## Au adatom at a close-packed Pt(100) step
transition-state theory on PBEsol with r2SCAN+rVV10's prefactor results
remark: the same calculation in r2SCAN+rVV10 missed its lab check on barriers; the prefactor is assumed, and may be tenfold off
exchange-mediated step-descent rate per path, 25 °C: 2.3e-11 s⁻¹
exchange-mediated step-descent rate per path, 100 °C: 9.5e-07 s⁻¹
exchange-mediated step-descent rate per path, 250 °C: 0.17 s⁻¹
exchange-mediated step-descent rate per path, 400 °C: 140 s⁻¹

## single Pt adatom at an A step (with a square microfacet) of Pd(111)
transition-state theory on r2SCAN+rVV10 with PBEsol's prefactor results
remark: this method missed its lab check on barriers; the adatom is metastable, as it's lower once it enters or rearranges the surface; the slab's magnetism may be an artefact; the prefactor is assumed, and may be tenfold off; only a scale, as the barrier is under 3 kT
exchange-mediated step-descent rate per path, 400 °C: 9.7e+10 s⁻¹